HSE06 predicts that Ru_Mg in CaIrO3-type MgSiO3 (1/12 substitution) has a substitution energy of 6.01 eV.
LDA predicts that AlGa2Si3P3 (Cm) (remark: doubtful) has an electron effective mass of 0.32 electron masses.
SG4 gives V5Ge (Cmmm) a density of states within about 0.2 eV of the Fermi level of 0.940 states/eV per atom.
r²SCAN predicts that KCu2TaSe4 (Pm) has a lattice constant a of 5.673 Å, a lattice constant b of 7.745 Å and a lattice constant c of 9.975 Å.
PBEsol+DMFT gives Fe4Pt4Ni(100) (I4/mmm) (8.1 Å thick film) a largest lasting moment of a d shell in the paramagnet of 2.740 μB and a largest instantaneous moment of a d shell of 2.923 μB.
r²SCAN gives Sc6O5 (C2/m) an elastic Debye temperature of 632.0 K.
optB88-vdW predicts that Ag_Hf^0 in HfAgZn (P-62m) (pure-element reservoirs, 27-atom supercell) (remark: doubtful: it includes the strain energy of another functional's geometry) has a formation energy of 0.74 eV.
vdW-DF-C09 predicts that V4AuSiC2(11-20) (P-6m2) (7.3 Å thick film) has a density of states within about 0.2 eV of the Fermi level of 0.840 states/eV per atom.